- ordered Y₃Sc₀.₅In₀.₅N₄ in C2/m, +2.25% uniaxial strain along [001]: PBE electron effective mass m* 0.26 mₑ
- wurtzite gallium phosphide, +1.5% biaxial strain in the (0001) plane, other dimensions held: LDA electron effective mass m* 0.17 mₑ [lab value: unstrained GaP (F-43m): electron mass = 0.34 m_e (minimum on [100] axis, liquid-helium temperature)]
- SnPbI₆ in R3, -2.4% uniaxial strain along [11-20]: PBEsol+D3 (remark: doubtful) electron effective mass m* 0.92 mₑ
- silica in Ima2, +1.6% biaxial strain in the (001) plane, other dimensions held: PBE electron effective mass m* 1.05 mₑ [lab value: SiO2 (amorphous): electron mass = 0.5 m_e (film, tunnelling effective mass, thermally grown thin oxide, Fowler-Nordheim tunnelling)]
- SnHfS₄ in P3m1, +0.75% shear strain between [1-100] and [11-20]: LDA (remark: doubtful) electron effective mass m* 0.48 mₑ
- In2GaAl3P6 in P-4m2: r²SCAN (remark: doubtful) electron effective mass m* 0.32 mₑ
- ordered Cd₀.₂₅Zn₀.₇₅S in Cm, at 12 GPa: GLLB-SC electron effective mass m* 0.21 mₑ
- SnTi₂ZrO₈ in Imm2: MS2 electron effective mass m* 0.78 mₑ
- Sc2BiSbSe4Te2, sheet: PBEsol electron effective mass m* 0.16 mₑ
- β-silicon nitride, -1.5% biaxial strain in the (10-10) plane: PBEsol electron effective mass m* 0.68 mₑ [lab value: Si3N4 (amorphous): electron mass = 0.5 m_e (film, approximate value)]
- marcasite FeS2 in Pnnm, +1% biaxial strain in the (001) plane: r²SCAN electron effective mass m* 1.55 mₑ
- beta-Ge3N4 in P63/m: r²SCAN electron effective mass m* 0.26 mₑ